DFT results

| formula | symmetry | system | functional | result |
|---|---|---|---|---|
| orthorhombic Bi2SnS4 | Pnma | tin-119 Mössbauer spectra | r2SCAN+rVV10 | isomer shift against CaSnO3 or SnO2 (Sn) 3.64 mm/s; quadrupole splitting (Sn) 0.90 mm/s; field gradient Vzz (Sn) -10.8 ×10²¹ V/m²; field gradient's asymmetry (Sn) 0.00 |
| monoclinic Th6AsSe2S3 | C2/m | - | r2SCAN | permittivity at 633 nm (ε1) -8.5; permittivity at 633 nm (ε2) 5.6 |
| monoclinic FeNiRh2Pt | P21/m | - | r2SCAN | net magnetic moment 0.0 μB per atom |
| monoclinic Ca3Mg2Pd4 | C2/m | - | r2SCAN | calculated band gap 0.0 eV |
| orthorhombic Rh6AuZn5 | Immm | - | r2SCAN | width of hyperbolic range 0.00 eV; mean interband ε2 from 800 to 2500 nm 41 |
| orthorhombic La2GdSbO7 | Imma | - | r2SCAN | electron density of states mass 0.55 m_e; effective density of conduction states at 300 K 1e+19 per cm³; distance to the next conduction band of its spin 1.26 eV; hole mass 1.7 m_e; hole density of states mass 2.1 m_e; effective density of valence states at 300 K 7.5e+19 per cm³ |
| orthorhombic Bi3NbO7 | C2221 | - | r2SCAN | hole mass (along a) 1.6 m_e; hole mass (along b) 2.6 m_e; hole mass (along c) 4.7 m_e |
| monoclinic Ag3SiP7 | P21/m | - | r2SCAN | elastic constant (C44) 31.2 GPa; elastic constant (C55) 25.0 GPa; elastic constant (C66) 53.0 GPa; elastic constant (C15) 13.1 GPa; elastic constant (C25) -11.8 GPa; elastic constant (C35) 3.2 GPa |